Calculated properties

Crystal; Symmetry; Functional; Remark; E − EWZ [meV per atom]
hexagonal GaN; P6̄m2, No. 187; PET-OMAD-S (machine-learned potential); -; 876.7
hexagonal AlN; P6̄m2, No. 187; DFT-PBEsol; -; 771.5
hexagonal CdS; P6₃/mmc, No. 194; PBE+D3; -; 149.9
zinc-blende InN; -; optB86b-vdW; doubtful: it includes the strain energy of another functional's geometry; 8.73
rock-salt BN; -; MS2; -; 1857
hexagonal ZnO; P6₃/mmc, No. 194; SCAN; doubtful: it includes the strain energy of another functional's geometry; 292.0